rigid-ion Morse (force field) run on rutile GeO2 (P42/mnm), at 5 GPa finished: lowest optical phonon at the zone centre (negative if imaginary) = 223.5 cm⁻¹
PBE run on Pb2ZrHfO6 (Pmm2), -1.6% axial strain in the [001] direction finished: energy relative to the unstrained cell = 1.702 meV/atom, uniaxial stress, positive in tension = -2.303 GPa